compound; system; method; remark; result
gas-phase ligand-exchange reaction TaH3I2 + SiH4 → TaH4I + SiH3I; -; PBE0-D3(BJ)//ωB97X-D3(BJ); "not checked against measurements; the saddle lies below the separated products"; enthalpy barrier at 298 K with respect to the free reactants on the singlet potential energy surface 34.0 kJ/mol
otherwise hydrogen-covered germanium (001)-(2×1) surface; "reaction SnH3* + H* → SnH2* + H2(g) (elimination from an adsorbed fragment; the group's H leaves with the other site's H) at neighbouring atoms of two dimers in one row (Ge-SnH3 and Ge-H), surface cell area 2.56 nm²"; r²SCAN+rVV10; not checked against measurements; "activation energy 1.74 eV; activation energy of the reverse reaction starting from the adsorbed products 1.32 eV"
cubic BN; C on the N site (CN), total spin moment of 0 μB in the +1 charge state and 1 μB in the 0 charge state; DD-r²SCAN; -; "mass-weighted structural difference ΔQ = (Σ m_i ΔR_i²)^½ between charge states +1 and 0 0.95 amu^½ Å; maximum displacement of any atom between the q = +1 and q = 0 geometries 0.20 Å"
non-crystalline In–Ga–Zn oxide with [In]:[Ga]:[Zn] = 4:1:1; O atom (bonded to 2 In, 1 Ga and 1 Zn at 1.94 to 2.22 Å), defect-free quenched configuration #7; HSE06 on r²SCAN geometries; "such values missed their lab check; a learned potential made the glass; the sign means little, as η is near 1"; ¹⁷O quadrupole coupling C_Q (eQV_zz/h) 2.98 MHz